First-principles data

[optB88-vdW//rev-vdW-DF2] the reaction AlCl3* → AlCl2* + Cl* on Ir(111) (remark: this method puts whole depositions too far uphill): ΔE of reaction with adsorbates at infinite separation = 0.04 eV
[rev-vdW-DF2] the reaction TiI3* → TiI2* + I* on Si-terminated TiSi(210) (axes b < c < a) (remark: this method puts whole depositions too far uphill): ΔE of reaction with adsorbates at infinite separation = 0.55 eV
[optB88-vdW//rev-vdW-DF2] the reaction cyclo[CH(SiCl2)CHCHCHCH]* → (Cp)* + SiCl2* on Si-terminated ZrSi2(021) (axes c < a < b) (remark: not checked against measurements): ΔE of reaction with adsorbates at infinite separation = -0.34 eV
[r2SCAN+rVV10] a-SiO2 with a surface OH coverage of 4.1 per nm², reaction [C2H3O2]* + MoCl5 → Cl* + [C2H3O2]MoCl4 at a full inhibitor layer of acetic acid (bound by AcOH + OH* → C2H3O2* + H2O; 3.4 per nm²), 1.45 nm² supercell (remark: not checked against measurements; one patch of a glass that a learned potential made; the slab has a lower form): reaction energy with the products still adsorbed, referenced to the separated reactants = -0.93 eV, ΔE, separated reactants → separated products = -0.11 eV
[RPBE//rev-vdW-DF2] AlBr2Cl(ads) → AlBr2(ads) + Cl(ads) on Al3Sc(111) with mixed Al/Sc termination (remark: this method puts whole depositions too far uphill): ΔE of reaction with adsorbates at infinite separation = -0.15 eV
[optB88-vdW//r2SCAN+rVV10] bare Mo(110), reaction HfCl4 → HfCl3* + Cl* at a full inhibitor layer of bis(dimethylamino)dimethylsilane (bound by SiMe2(NMe2)2 → SiC6H17N2* + ½ H2; 2.0 per nm²), 1.54 nm² cell (remark: not checked against measurements; the inhibitors move aside, over an unknown barrier): reaction energy with the products still adsorbed, referenced to the separated reactants = -1.87 eV
[optB88-vdW//r2SCAN+rVV10] W(110) with a (2×1) overlayer of 0.5 ML O in threefold hollow sites, reaction SiMe3(NMe2) → C5H14NSi* + H* (by C-H scission, on the surface's metal atoms; SiMe3(NMe2) = (dimethylamino)trimethylsilane), 1.13 nm² supercell (remark: not checked against measurements): energy of the adsorbed products relative to the separated reactants, with surface annealing = -0.63 eV
[RPBE//rev-vdW-DF2] the reaction Si3H8* → SiH3SiHSiH3* + H* on Si-terminated TaSi2(10-12) (remark: not checked against measurements; an adsorbate has partly split): ΔE of reaction with adsorbates at infinite separation = -0.53 eV
[r2SCAN+rVV10//rev-vdW-DF2] CH3C(CH)CH2* + O* → CH2C(CH)CH2* + OH* on Ru(10-15) (remark: not checked against measurements): ΔE of reaction with adsorbates at infinite separation = -0.32 eV
[HSE06-D3(BJ)//r2SCAN+rVV10] silicon (100) surface, 2×1 dimer reconstruction, with one hydrogen atom on each dimer atom, reaction Si-H* + SiH4 → Si-SiH3* + H2, 1.18 nm² supercell (remark: not checked against measurements): reaction energy with the products still adsorbed, referenced to the separated reactants = -0.33 eV, ΔE, separated reactants → separated products = -0.28 eV, ΔE_des (gaseous product) = 0.05 eV
[optB88-vdW//r2SCAN+rVV10] a-Ta2O5 with a surface OH coverage of 4.7 per nm², reaction O-H* + HfCl4 → O-HfCl3* + HCl at a full inhibitor layer of butanethiol (bound by BuSH + OH* → C4H9S* + H2O; 3.1 per nm²), less one molecule per cell,, 1.27 nm² supercell (remark: not checked against measurements; one patch of a glass that a learned potential made; the separated products may be too high; the slab has a lower form): ΔE, separated reactants → separated products = -0.79 eV
[RPBE//r2SCAN+rVV10] fluorinated alpha-Al2O3(0001), 15.3 F/nm², ligand transfer F* + AlCl(CH3)2 → Cl* + AlF(CH3)2, which hands Cl to a top Al atom (originally bonded to 3 O and 3 F; already with 1 Cl in place of as many F), 1.37 nm² surface cell (remark: not checked against measurements; a surface atom is also pulled from its site; the product has a lower form): E_rxn, isolated reactants to isolated products = 1.15 eV, energy to desorb the gaseous product = 0.48 eV